r2SCAN+rVV10 run on α-cristobalite SiO2(101) with 4.9 single silanols per nm², reaction O-AlMe(OiPr)* + NH2 → O-AlMe(OCMe2)* + NH3 (hydrogen abstraction by a radical; following O-H* + AlMe2(OiPr) → O-AlMe(OiPr)* + CH4; the grafted Al is bonded to one O and one OH of the surface), 1.63 nm² cell (remark: not checked against measurements; no other adsorption site was searched) finished: adsorption energy prior to reaction (negative values indicate binding) = -0.82 eV
PBE0-D3(BJ)/SMD//B3LYP-D4 with no outer waters run on aqueous conversion of [Ni(C3H4N2)2(OH)(H2O)3]⁺ (octahedral, triplet, ligand bound by 2 ring N, protonated at ring N ×2) to [Ni(C3H4N2)2(OH)(H2O)]⁺ (square planar, singlet, ligand bound by 2 ring N, protonated at ring N ×2), balanced by liquid water; ligand, in any protonation state: imidazole (remark: not checked against measurements) finished: standard Gibbs free energy change at 25 °C = 44.3 kJ mol⁻¹
PBEsol on HSE06 geometries run on rutile TiO2 (space group P42/mnm), Cr on Ti's site, charge +1, spin 1/2, about C1 symmetry finished: total spin population on the Cr atoms = 0.99 electrons, total spin population on the O atoms = -0.05 electrons, total spin population on the Ti atoms = 0.07 electrons
optB86b-vdW run on bilayer of ZrSSe (S-Zr-Se from the bottom) on GaSe in AbbA AbC stacking, sites labeled bottom to top, uppercase for anions and lowercase for cations, strained to the same lattice parameter (remark: not checked against measurements) finished: potential step (top vacuum minus bottom vacuum) = -221.9 mV
HSE06 on r2SCAN geometries run on amorphous Ga-Zn oxide (Ga:Zn = 2:1), O atom (bonded to 2 Ga and 1 Zn at 1.82 to 1.94 Å) (the higher in coupling of 2 such), defect-free, quenched sample 3 (remark: such values missed their lab check; a learned potential made the glass) finished: C_Q (e²qQ/h) of ¹⁷O = 5.97 MHz
binary-encounter-Bethe (BEB) theory on G0W0 levels//ωB97X-D3(BJ) run on gaseous B(tBu)Cl2, name: (tert-butyl)dichloroborane (remark: not checked against measurements) finished: total electron ionization cross section at 100 eV = 19.3 Å², total electron ionization cross section at 200 eV = 15.1 Å², total electron ionization cross section at 500 eV = 8.69 Å², total electron ionization cross section at 1000 eV = 5.23 Å²
r2SCAN meta-GGA run on amorphous indium gallium zinc oxide with an atomic ratio of In:Ga:Zn = 4:1:1, Zn atom (bonded to 5 O; to 6 O without the defect; 2.55 Å from the defect) at an O vacancy with one H 3.7 Å away (charge -1; as H on metal; the missing O was bonded to 4 In; the metals nearest to the vacant site are Ga at 1.7 Å, In at 1.7 Å, In at 1.8 Å, In at 3.2 Å and Zn at 3.6 Å) (remark: not checked against measurements; a learned potential made the glass; it may ionize in a larger cell; metals trap two of the electrons, and in HSE06 such forms are almost never as stable as charge +1; without the cell's charged background, about 0.2 eV higher per unit of positive charge; with the core hole its sign may differ) finished: Zn 1s binding energy shift in the initial-state approximation, relative to the Zn mean in the pristine film = -0.34 eV, Zn 1s binding energy shift in the initial-state approximation, relative to the same atom without the defect = -0.06 eV
PBEsol on rescaled r2SCAN geometries run on TaC (space group Fm-3m, No. 225), freestanding NW (wire axis ∥ [111], D = 0.61 nm), wire stoichiometry Ta10C10, 20 atoms in the 1D unit cell, temperature 300 K, axial current flow (remark: not checked against measurements) finished: ballistic Landauer conductance = 1.61 G₀, specific ballistic conductance Gb/A = 0.438 ×10¹⁵ S/m², ballistic conductance per unit area relative to bulk = 0.383, relative conductivity σ/σ_bulk (constant-τ approximation, same τ for both) = 0.0759, percentage of ballistic conductance carried by majority-spin electrons = 75 %
r2SCAN meta-GGA run on amorphous indium gallium zinc oxide with an atomic ratio of In:Ga:Zn = 3:2:1, O atom (bonded to 1 In and 2 Ga; 2.57 Å from the defect) at an O vacancy holding two H (charge 0; as two H on metals; the missing O was bonded to 3 In and 1 Ga; nearest metals In at 2.1 Å, Ga at 2.2 Å, In at 2.4 Å, In at 2.4 Å and Ga at 3.7 Å) (remark: not checked against measurements; a learned potential made the glass; with the core hole its sign may differ) finished: O 1s binding energy shift in the initial-state approximation, relative to the O mean in the pristine film = -0.41 eV, O 1s binding energy shift in the initial-state approximation, relative to the same atom without the defect = -0.36 eV
B3LYP-D4/C-PCM run on second intermediate in the aqueous cleavage of the Si-Si bond of Si(OH)F-Si on an edge of a ten-atom cage cut from silicon and capped with H, as on a (100) face (a cluster model of silicon) by HF with H3O⁺, 3 further explicit waters, etchant at 1 mol/L, its parts already together, associative path; at this point: with the bond broken and a new group on the center finished: interatomic distance r(Si-Si) for the bond to the departing group = 4.195 angstrom
r2SCAN meta-GGA run on Bi segregated at the Σ9 (221)[1-10] symmetric tilt grain boundary in bcc Mo, solute concentration at the boundary of 1 atom/0.89 nm² (remark: this method missed its lab check) finished: ΔE_seg for the most stable segregation site, bulk Mo substitutional reference (negative = attractive) = -1.93 eV
ωB97M-V/SMD//B3LYP-D4 run on TS1 for Ti–O bond cleavage in Ti(OH)2F-OTi(OH)3 (TiO2 cluster model) by aqueous HF2⁻, 3 further explicit waters, etchant at 1 mol/L, a path on which the metal first binds the new group; at this point: Ti-F forms finished: Wiberg bond index of the Ti–O bond to the leaving group = 1.14, charge of the central Ti in Knizia's intrinsic atomic orbital scheme = 1.52 e, q_IAO(leaving O) = -0.76 e, Ti-F Wiberg bond order (forming bond) = 0.06
HISS run on interstitial-type O defect near the interface of an orthorhombic Hf0.5Zr0.5O2(100) layer on non-crystalline SiO2, 0.5 Å into the amorphous SiO2 from interface 2, bonded to 1 O + 1 Zr at charge 0, bonded to 1 Hf + 1 Si + 1 Zr at charge -2, Fermi level at the VBM of orthorhombic Hf0.5Zr0.5O2, against O2 molecules (remark: one site in one model; not checked against measurements) finished: E_form(q = 0) = 2.09 eV, E_form(q = -2) = 6.53 eV
PBEsol on HSE06 geometries run on HfSiO4 (space group I41/amd, No. 141), cobalt dopant on a hafnium site, charge -2, spin 3/2, about Cs symmetry, nucleus: O with 1 Si at 1.61 Å, 1 Hf at 2.16 Å and 1 Co at 2.19 Å, 2.19 Å from the atom with the most spin finished: isotropic ¹⁷O hyperfine constant A_iso = -13.4 MHz, electron–nuclear dipolar coupling constant T for ¹⁷O (A∥ = A_iso + 2T) = -2.00 MHz, spin density integrated over the atom's Voronoi cell = 0.030 electrons
optB88-vdW//rev-vdW-DF2 run on SiHCl2 adsorbed on Si-terminated IrSi(011) (axes b < a < c) precovered with 19.1 Ir per nm², 1.57 nm² cell (remark: the same calculation in rev-vdW-DF2 missed its lab check on clean surfaces; an adsorbed state may be short-lived) finished: ΔE_form with HCl, SiH4 and H2 gases as the energy reference = -3.70 eV
rev-vdW-DF2 run on the transition state for diffusion of N into the Ti(0001) surface, 1.9 N atoms/nm², between its most stable site up to 2.15 Å deep and that 2.15 to 4.3 Å deep (remark: magnetic, but relaxed without spin) finished: N vibrational frequency (lower of two transverse modes, frozen lattice) = 427 cm-1, higher of the two N vibrational frequencies perpendicular to the path (host atoms fixed) = 611 cm-1
PBEsol on r2SCAN geometries run on extra silver atom in amorphous SiO2 with an OH content of one group per six Si atoms, cell average, taking the minimum-energy configuration from each cell (remark: not checked against measurements; the glass is a bond-switching model; an electronic state is unsure; inside a band) finished: (2+/+) thermodynamic transition level above the valence band edge = -0.81 eV
ωB97M-V/C-PCM//B3LYP-D4 run on aqueous cleavage of the Si-O bond of SiF-O at a bridgehead of the cage Si(OSiH2O)3SiH (a cluster model of SiO2) by H3PO4, microsolvated by 3 extra waters, 1 mol/L etchant, associative route (remark: this method missed its lab check) finished: effective activation Gibbs energy at 25 °C (maximum rise above the lowest preceding minimum, reactants included) = 68.1 kJ mol⁻¹, log10 k (Eyring, per bond, k in s⁻¹, 25 °C, 1 M etchant) = 0.9
r2SCAN+rVV10 on r2SCAN geometries run on additional potassium atom in the amorphous Y2O3 matrix, q = +1, midgap Fermi level, mean over the most stable site in each supercell (remark: not checked against measurements; a learned potential made the glass; the glass settled further in some cells) finished: formation energy in the K-rich limit (bulk K reference) = -0.57 eV, solution energy referenced to the isolated K atom = -1.48 eV
BEEF-vdW + harmonic transition-state theory on rescaled rev-vdW-DF2 geometries and vibrations run on inward diffusion of N at the Al/Ni-terminated NiAl(110) surface, the most weakly bound atom of an adsorbed layer of 10.0 N atoms/nm² (7 per cell), with the others left on the surface, from its most stable site on the surface to that up to 2.15 Å deep (remark: not checked against measurements; the layer reconstructs the surface, and other reconstructions may be lower; metastable, as a structure with a displaced host atom lies over 1 eV lower) finished: log₁₀ rate constant (s⁻¹) at 200 °C = -6.1, log₁₀ rate constant (s⁻¹) at 300 °C = -2.8, log₁₀ rate constant (s⁻¹) at 400 °C = -0.5
transition-state theory on HSE06-D3(BJ)//r2SCAN+rVV10 run on bare α-Al2O3(0001), etch step Cl2(g) → Cl (on 1 Al) + Cl (on 1 O), with the surface's O-Al formed (Cl2 breaking its Cl-Cl bond), 1.37 nm² cell (remark: not checked against measurements) finished: log10 of the reaction rate per free site (s⁻¹) from the gas at 1 Torr and 25 °C = 4.2, log10 of the reaction rate per free site (s⁻¹) from the gas at 1 Torr and 250 °C = 3.3, log10 of the reaction rate per free site (s⁻¹) from the gas at 1 Torr and 600 °C = 3.0, base-10 logarithm of the forward rate constant in s⁻¹ at 25 °C, with the adsorbed state as the initial state = 5.7, base-10 logarithm of the forward rate constant in s⁻¹ at 250 °C, with the adsorbed state as the initial state = 8.5, base-10 logarithm of the forward rate constant in s⁻¹ at 600 °C, with the adsorbed state as the initial state = 10.1
binary-encounter-Bethe (BEB) theory on Hartree-Fock orbitals with an ωB97M-V threshold run on gaseous BH(CO), name: carbonylhydridoboron (remark: this method missed its lab check) finished: total electron ionization (EI) cross-section maximum = 5.01 Å²
rev-vdW-DF2//r2SCAN+rVV10 run on SnF4 (001) surface, reaction Sn(CF3COO)3* + F* → Sn vacancy + SnF(CF3COO)3(g) at a top Sn atom (originally bonded to 6 F), 1.65 nm² surface cell (remark: not checked against measurements; a state may be metastable) finished: energy required for desorption of the etch product = 2.64 eV
RPBE ΔSCF on r2SCAN+rVV10 geometries run on bare Cu(110), surface Cu atom (bonded to 7 Cu, and to O of the adsorbate; level with the adsorbate-free surface's top heavy atom; one of 3 alike) beside the adsorbed product of the step MoO2Cl2 → MoO2Cl* + Cl*, coverage 0.93 per nm² (remark: its lab check passed, but had no case like this; not fully relaxed in its magnetic state; the product may have lower forms) finished: Cu 2p3/2 BE (vs. EF, one-point calibration to experiment) = 932.50 eV, Cu 2p3/2 core-level shift with respect to the substrate line = -0.31 eV
HSE06 ΔSCF on r2SCAN geometries run on amorphous indium gallium zinc oxide with an atomic ratio of In:Ga:Zn = 1:3:2, O atom (of a hydroxyl; neighbours Zn at 2.03 Å (which has 4 O), In at 2.22 Å (5 O), Ga at 2.27 Å (5 O); H at 0.975 Å; 0.98 Å from the defect) at interstitial H (charge +1; as a hydroxyl; nearest metals Zn at 2.2 Å, Zn at 2.4 Å, In at 2.6 Å, Zn at 2.6 Å and Ga at 2.9 Å) (remark: a learned potential made the glass; without the cell's charged background, about 0.2 eV higher per unit of positive charge) finished: O 1s core-level shift (CLS) from the mean O binding energy in the pristine film = 1.08 eV
r2SCAN+rVV10 run on SiH3(NMe2) adsorbed on bare β-Si3N4(10-10), coverage 0.76 per nm², intact (remark: not checked against measurements; at best metastable, as a reacted form is lower in r2SCAN+rVV10) finished: E_slab+ads − E_slab − E_ads,free = -2.69 eV
PBEsol (partly with r2SCAN force constants) + T-matrix and Boltzmann transport run on zinc-blende InAs (space group F-43m), Mn on In's site, charge -1, 5 unpaired electrons, no free-carrier scattering, 1e20 defects/cm³ (remark: the same calculation in r2SCAN missed its lab check on dopants that give free carriers; the defect's scattering is probably a little low; leaves out scattering by the defect's spin or reorientation; the change in the bonds probably reaches beyond the atoms calculated; the host's gap nearly or wholly closes in this functional) finished: kL (T = 300 K, boundary scattering length 20 nm) = 2.74 W/(m·K), kL (T = 300 K, boundary scattering length 100 nm) = 5.38 W/(m·K), kL (T = 300 K, boundary scattering length 1000 nm) = 10.0 W/(m·K)
harmonic transition-state theory on rev-vdW-DF2 run on HCOOH* → HCOO* + H* on EtCp-precovered Ir(211) (1.6 EtCp/nm²), surface cell area 1.82 nm² (remark: this method missed its lab check on clean surfaces' barriers) finished: base-10 logarithm of the forward reaction rate constant in s⁻¹ at 200 °C = 13.0, base-10 logarithm of the forward reaction rate constant in s⁻¹ at 300 °C = 13.1, base-10 logarithm of the forward reaction rate constant in s⁻¹ at 400 °C = 13.1, log10 of the reverse rate constant in s⁻¹ at 300 °C, per site at unit coverages = 2.3
r2SCAN meta-GGA run on amorphous indium gallium zinc oxide with an atomic ratio of In:Ga:Zn = 2:3:1, Ga atom (bonded to 4 O; 2.80 Å from the defect) at an O vacancy (charge 0; the missing O was bonded to 3 In and 1 Ga; nearest metals In at 1.7 Å, In at 2.3 Å, Ga at 2.5 Å, Ga at 2.8 Å and In at 2.8 Å) (remark: not checked against measurements; a learned potential made the glass; with the core hole its sign may differ) finished: Ga 1s binding energy shift in the initial-state approximation, relative to the Ga mean in the pristine film = -0.05 eV, Ga 1s binding energy shift in the initial-state approximation, relative to the same atom without the defect = 0.20 eV
optB86b-vdW on r2SCAN geometries run on RhAl (space group Pm-3m), In migration by the vacancy mechanism, on Rh's site, paired with a vacancy of Rh, rich limits set by the pure elements or spontaneous vacancies, ignoring other compounds (remark: the same calculation in r2SCAN missed its lab check; may not be converged with the cell's size; an upper bound; diffusion in real samples may be far faster) finished: Q with thermal equilibrium vacancies (Rh-rich limit) = 4.69 eV, Q with thermal equilibrium vacancies (Al-rich limit) = 2.96 eV
r2SCAN meta-GGA run on diamond(100)-(2×1), with one H on each dimer atom, recoil ejection of CH from the surface, 1.01 nm² cell, 0 K, initial velocity along the outward normal given to the whole CH unit, which is anchored by 3 C-C bonds and whose C sits 1.01 Å below the top atom (remark: this method missed its lab check on differences between elements' cohesive energies) finished: frozen-fragment dissociation energy for loss of neutral CH = 11.65 eV
TASK run on interstitial H near the interface of SiO2 with Al0.25Ga0.75N of either polarity, within amorphous SiO2, 1.5 Å from interface 1 (Al0.25Ga0.75N (0001), metal face, against SiO2), bonding to 1 O for Q = +1 and to 1 Ga for Q = -1 (remark: one site in one model; the H stays a proton, with its electrons on the stack's own atoms; the same calculation in HSE06 missed its lab check) finished: effective correlation energy U_eff at charge state 0 = -2.26 eV